Simulation summary

When an In atom (bonded to 6 O; 3.62 Å from the defect) at interstitial H (charge +1; as a hydroxyl; nearest metals In at 2.5 Å, In at 2.7 Å, In at 2.9 Å, In at 3.0 Å and In at 3.1 Å) in amorphous In-Ga oxide (In:Ga = 3:1) is calculated with DFT-r2SCAN (remark: such values missed their lab check, which had only other elements; a learned potential made the glass), the ¹¹⁵In NQCC (C_Q) is 157 MHz and the asymmetry ηQ of the quadrupole coupling tensor is 0.75. When an In atom (bonded to 5 O at 2.02 to 2.36 Å) in In-Zn-O in the amorphous phase (In:Zn at. ratio 5:1) (quenched structure 4, no defects) is calculated with DFT-r2SCAN (remark: such values missed their lab check, which had only other elements; a learned potential made the glass; the sign means little, as η is near 1), the ¹¹⁵In NQCC (C_Q) is 325 MHz and the asymmetry ηQ of the quadrupole coupling tensor is 0.93. We ran HSE06 on r²SCAN geometries on an In atom (bonded to 6 O; to 5 O without the defect; 2.92 Å from the defect) at interstitial H (charge +1; as a hydroxyl; nearest metals Zn at 2.3 Å, Zn at 2.4 Å, In at 2.7 Å, Zn at 2.9 Å and In at 2.9 Å) in In-Zn-O in the amorphous phase (In:Zn at. ratio 2:1) (remark: such values missed their lab check, which had only other elements; a learned potential made the glass) and found that its ¹¹⁵In NQCC (C_Q) is -177 MHz. When an In atom (bonded to 5 O; 3.59 Å from the defect) at interstitial H (charge +1; as a hydroxyl; nearest metals Zn at 2.4 Å, Ga at 2.5 Å, Zn at 2.5 Å, In at 2.9 Å and In at 3.1 Å) in In-Ga-Zn oxide (amorphous, 3:2:1 metal atomic ratio) is calculated with LAK on r²SCAN geometries (remark: such values missed their lab check, which had only other elements; a learned potential made the glass), the ¹¹⁵In NQCC (C_Q) is 280 MHz. We ran HSE06 on r²SCAN geometries on an In atom (bonded to 5 O; 2.69 Å from the defect) at interstitial H (charge +1; as a hydroxyl; nearest metals In at 2.6 Å, In at 2.7 Å, In at 2.8 Å, Zn at 3.0 Å and In at 3.1 Å) in In-Zn-O in the amorphous phase (In:Zn at. ratio 1:1) (remark: such values missed their lab check, which had only other elements; a learned potential made the glass) and found that its ¹¹⁵In NQCC (C_Q) is -224 MHz. We ran HSE06 on r²SCAN geometries on an In atom (bonded to 5 O; 3.35 Å from the defect) at an O vacancy (charge 0; the missing O was bonded to 2 In and 1 Ga; nearest metals In at 1.4 Å, Ga at 1.8 Å, In at 2.9 Å, In at 3.3 Å and Zn at 3.5 Å) in In-Ga-Zn oxide (amorphous, 3:1:1 metal atomic ratio) (remark: such values missed their lab check, which had only other elements; a learned potential made the glass; includes a lasting rearrangement of the glass) and found that its ¹¹⁵In NQCC (C_Q) is 143 MHz. When an In atom (with a share of the trapped electrons; neighbours O at 2.16, 2.18, 2.27 and 2.38 Å; nearest metal Zn at 2.67 Å; 1.72 Å from the defect) at an O vacancy with one H 2.6 Å away (charge -1; as H on metal; the missing O was bonded to 2 In and 1 Zn; the metals nearest to the vacant site are Zn at 1.7 Å, In at 1.7 Å, In at 1.9 Å, In at 3.2 Å and Zn at 3.7 Å) in In-Zn-O in the amorphous phase (In:Zn at. ratio 1:2) is calculated with LAK on r²SCAN geometries (remark: such values missed their lab check, which had only other elements; a learned potential made the glass; metals trap two of the electrons, and in HSE06 such forms are almost never as stable as charge +1), the ¹¹⁵In NQCC (C_Q) is -225 MHz and the asymmetry ηQ of the quadrupole coupling tensor is 0.18. We ran DFT-r2SCAN on an In atom (bonded to 4 O and 1 H; to 5 O without the defect; 1.92 Å from the defect) at an O vacancy with one H 3.2 Å away (charge -1; as H on metal; the missing O was bonded to 3 In and 1 Ga; the metals nearest to the vacant site are Zn at 1.4 Å, In at 1.8 Å, In at 2.3 Å, Ga at 3.0 Å and Ga at 3.5 Å) in amorphous InGaZnO4 of low density (5.53 g/cm³) (remark: such values missed their lab check, which had only other elements; a learned potential made the glass; metals trap two of the electrons, and in HSE06 such forms are almost never as stable as charge +1; includes a lasting rearrangement of the glass; the sign means little, as η is near 1) and found that its ¹¹⁵In NQCC (C_Q) is 235 MHz and its asymmetry ηQ of the quadrupole coupling tensor is 0.92. When an In atom (bonded to 5 O; to 6 O without the defect; 3.22 Å from the defect) at interstitial H (charge -1; as a hydroxyl; nearest metals In at 2.5 Å, In at 2.6 Å, In at 2.7 Å, In at 2.8 Å and In at 2.9 Å) in amorphous In2O3 is calculated with DFT-r2SCAN (remark: such values missed their lab check, which had only other elements; a learned potential made the glass; it may ionize in a larger cell; metals trap two of the electrons, and in HSE06 such forms are almost never as stable as charge +1; includes a lasting rearrangement of the glass), the ¹¹⁵In NQCC (C_Q) is 219 MHz and the asymmetry ηQ of the quadrupole coupling tensor is 0.40. When an In atom (bonded to 5 O at 2.11 to 2.28 Å) in amorphous In-Ga oxide (In:Ga = 2:1) (defect-free, quenched sample 4) is calculated with DFT-r2SCAN (remark: such values missed their lab check, which had only other elements; a learned potential made the glass), the ¹¹⁵In NQCC (C_Q) is 203 MHz and the asymmetry ηQ of the quadrupole coupling tensor is 0.71. We ran HSE06 on r²SCAN geometries on an In atom (bonded to 5 O; to 6 O without the defect; 2.44 Å from the defect) at an O vacancy (charge 0; the missing O was bonded to 1 In, 1 Ga and 2 Zn; nearest metals Ga at 1.3 Å, Zn at 1.8 Å, Zn at 1.9 Å, In at 2.4 Å and In at 3.3 Å) in In-Ga-Zn oxide (amorphous, 2:3:1 metal atomic ratio) (remark: such values missed their lab check, which had only other elements; a learned potential made the glass; the sign means little, as η is near 1) and found that its ¹¹⁵In NQCC (C_Q) is -364 MHz. When an In atom (with a share of the trapped electrons; neighbours O at 2.15, 2.18, 2.26, 2.28 and 2.41 Å; nearest metal In at 2.98 Å; 2.29 Å from the defect) at an O vacancy holding one H (charge -1; as H on metal; the missing O was bonded to 3 In and 1 Zn; nearest metals In at 1.8 Å, In at 2.2 Å, Zn at 2.2 Å, In at 2.3 Å and Zn at 3.7 Å) in In-Ga-Zn oxide (amorphous, 2:1:2 metal atomic ratio) is calculated with DFT-r2SCAN (remark: such values missed their lab check, which had only other elements; a learned potential made the glass; it may ionize in a larger cell; metals trap two of the electrons, and in HSE06 such forms are almost never as stable as charge +1), the ¹¹⁵In NQCC (C_Q) is 194 MHz and the asymmetry ηQ of the quadrupole coupling tensor is 0.23. When an In atom (bonded to 5 O; 3.94 Å from the defect) at an O vacancy with one H 2.7 Å away (charge -1; as H on metal; the missing O was bonded to 3 In; the metals nearest to the vacant site are Ga at 1.6 Å, In at 2.1 Å, In at 2.1 Å, In at 2.2 Å and In at 3.9 Å) in In-Ga-Zn oxide (amorphous, 10:1:1 metal atomic ratio) is calculated with LAK on r²SCAN geometries (remark: such values missed their lab check, which had only other elements; a learned potential made the glass; it may ionize in a larger cell; metals trap two of the electrons, and in HSE06 such forms are almost never as stable as charge +1), the ¹¹⁵In NQCC (C_Q) is -152 MHz. We ran LAK on r²SCAN geometries on an In atom (bonded to 6 O; 3.77 Å from the defect) at an O vacancy with one H 2.1 Å away (charge -1; as H on metal; the missing O was bonded to 3 Ga; the metals nearest to the vacant site are Ga at 1.7 Å, In at 1.7 Å, Ga at 2.7 Å, Ga at 3.3 Å and Ga at 3.4 Å) in In-Ga-O in the amorphous phase (In:Ga at. ratio 1:1) (remark: such values missed their lab check, which had only other elements; a learned potential made the glass; metals trap two of the electrons, and in HSE06 such forms are almost never as stable as charge +1; includes a lasting rearrangement of the glass) and found that its ¹¹⁵In NQCC (C_Q) is 100 MHz. We ran DFT-r2SCAN on an In atom (bonded to 5 O at 2.08 to 2.29 Å) in In-Ga-Zn oxide (amorphous, 1:4:1 metal atomic ratio) (quenched structure 5, no defects) (remark: such values missed their lab check, which had only other elements; a learned potential made the glass) and found that its ¹¹⁵In NQCC (C_Q) is -266 MHz and its asymmetry ηQ of the quadrupole coupling tensor is 0.23. We ran DFT-r2SCAN on an In atom (with a share of the trapped electrons; neighbours O at 2.13, 2.13 and 2.18 Å; nearest metal Ga at 2.65 Å; 3.42 Å from the defect) at interstitial H (charge -1; as a hydroxyl; nearest metals Zn at 2.5 Å, Zn at 2.7 Å, Zn at 2.8 Å, Zn at 2.8 Å and Ga at 3.0 Å) in amorphous In-Ga-Zn oxide (In:Ga:Zn = 1:1:4) (remark: such values missed their lab check, which had only other elements; a learned potential made the glass; metals trap two of the electrons, and in HSE06 such forms are almost never as stable as charge +1) and found that its ¹¹⁵In NQCC (C_Q) is -302 MHz and its asymmetry ηQ of the quadrupole coupling tensor is 0.08. When an In atom (bonded to 5 O; 3.44 Å from the defect) at interstitial H (charge +1; as a hydroxyl; nearest metals Zn at 2.3 Å, Ga at 2.5 Å, In at 2.6 Å, In at 3.4 Å and In at 3.4 Å) in In-Ga-Zn oxide (amorphous, 4:1:1 metal atomic ratio) is calculated with DFT-r2SCAN (remark: such values missed their lab check, which had only other elements; a learned potential made the glass; includes a lasting rearrangement of the glass), the ¹¹⁵In NQCC (C_Q) is 247 MHz and the asymmetry ηQ of the quadrupole coupling tensor is 0.04. When an In atom (bonded to 6 O; 3.23 Å from the defect) at an O vacancy holding one H (charge -1; as H on metal; the missing O was bonded to 2 Ga; nearest metals Ga at 1.4 Å, Ga at 1.7 Å, Ga at 2.6 Å, In at 2.9 Å and In at 3.5 Å) in amorphous In-Ga oxide (In:Ga = 1:2) is calculated with LAK on r²SCAN geometries (remark: such values missed their lab check, which had only other elements; a learned potential made the glass; metals trap two of the electrons, and in HSE06 such forms are almost never as stable as charge +1), the ¹¹⁵In NQCC (C_Q) is 239 MHz. When an In atom (bonded to 7 O; 3.69 Å from the defect) at an O vacancy holding one H (charge +1; as H on metal; the missing O was bonded to 1 In and 2 Ga; nearest metals Ga at 1.7 Å, Ga at 2.2 Å, In at 2.3 Å, In at 3.0 Å and Zn at 3.4 Å) in In-Ga-Zn oxide (amorphous, 2:1:1 metal atomic ratio) is calculated with HSE06 on r²SCAN geometries (remark: such values missed their lab check, which had only other elements; a learned potential made the glass; the sign means little, as η is near 1), the ¹¹⁵In NQCC (C_Q) is -266 MHz. When an In atom (bonded to 5 O; 3.80 Å from the defect) at interstitial H (charge -1; as H on metal; nearest metals Zn at 1.7 Å, In at 1.9 Å, Zn at 2.2 Å, In at 2.5 Å and Zn at 2.9 Å) in In-Zn-O in the amorphous phase (In:Zn at. ratio 1:3) is calculated with DFT-r2SCAN (remark: such values missed their lab check, which had only other elements; a learned potential made the glass; usually not the lowest form at this charge), the ¹¹⁵In NQCC (C_Q) is 249 MHz and the asymmetry ηQ of the quadrupole coupling tensor is 0.52. We ran DFT-r2SCAN on an In atom (bonded to 5 O at 2.07 to 2.29 Å) (the lower in coupling of 2 such) in In-Ga-Zn oxide (amorphous, 5:1:3 metal atomic ratio) (quenched structure 6, no defects) (remark: such values missed their lab check, which had only other elements; a learned potential made the glass) and found that its ¹¹⁵In NQCC (C_Q) is -201 MHz and its asymmetry ηQ of the quadrupole coupling tensor is 0.84.